- OH-covered a-SiO2 with 4.1 OH nm⁻², reaction O-SiH2I* + H2O → O-SiH2(OH)* + HI (co-reactant's ligand exchange; following O-H* + SiH2I2 → O-SiH2I* + HI; the grafted Si is bonded to one O of the surface), A = 1.45 nm² per surface cell: RPBE//r2SCAN+rVV10 (remark: not checked against measurements; one patch of a glass that a learned potential made) adsorption energy before reaction (negative if bound) -0.23 eV, energy of the separated products relative to the separated reactants -0.34 eV, reaction energy from separated reactants to adsorbed products, before desorption -0.33 eV, product desorption energy -0.01 eV